Simulation summary

LDA run on TlInI2, 2D sheet finished: ΔE_mix vs. isostructural 2D InI and 2D TlI = 0.291 meV/atom